Fe$_{5}$Co$_{4}$Pt (P4/mmm, tetragonal) was studied in EAM (force field) (remark: doubtful: it relaxed to a cell whose proportions differ from the given one's by over 8%), where its bulk modulus B equals 204 GPa.

Within PBE, a (10-10) slab of Hf$_{2}$CO (R-3m, rhombohedral) (3.7 Å thick film) is found to have a workfunction of 3.6 eV.

Within HSE06, the (100) surface of Al2GaAs3 (I-4m2) (10.0 Å film) is found to have a calculated band gap of 1.4 eV.

Within LDA, a (010) slab of IrNiSi$_{2}$ (Pmc2$_{1}$, orthorhombic) (6.0 Å thick film) (remark: doubtful: it includes the strain energy of another functional's geometry) is found to have a specific surface energy of 3.3 J/m2.

NaLaZr$_{2}$O$_{6}$ (I-42m, tetragonal) was studied in MACE-MPA-0+D3(BJ) (machine-learned potential), where its formation energy per atom equals -3.3 eV per atom.

Within PBE, the (001) surface of monoclinic CuF2 (P21/c) (9.4 Å film) is found to have an average nearest-neighbour interatomic distance of 1.898 Å, a slab thickness d between the centres of the outermost atoms of 9.045 Å and a shortest nearest-neighbor distance of 1.889 Å.

Within RPBE, CoAg (P4/mmm, tetragonal) is found to have a total magnetic moment per atom of 0.9 μ_B/atom.

A sheet of SrPb$_{2}$Sn$_{3}$O$_{6}$ was studied in PBE0@PBE (remark: doubtful), where its CBM depth below vacuum equals 0.9 eV.